DFT results

Calculations on a surface Mo atom (bonded to O and 10 Mo, and to N of the adsorbate; 1.1 Å below the adsorbate-free surface's top heavy atom; Mo-O 2.03 Å, Mo-Mo 2.64 to 3.18 Å, Mo-adsorbate N 2.00 Å) beside intact adsorbed NO on Mo(110)-(2×1) with 0.5 ML of O in threefold hollow sites (coverage = 0.89/nm2) with r2SCAN ΔSCF on r2SCAN+rVV10 geometries (remark: a bond of the surface opens) yield a core-level Mo 3d5/2 binding energy (from the Fermi level, calibrated to one measured line) of 228.07 eV, a core-level Mo 3d5/2 binding-energy shift (relative to the substrate's own line) of 0.17 eV, an initial-state part of the Mo 3d5/2 shift (relative to the substrate's own line) of 0.16 eV and a final-state (screening) part of the Mo 3d5/2 shift (relative to the substrate's own line) of 0.01 eV.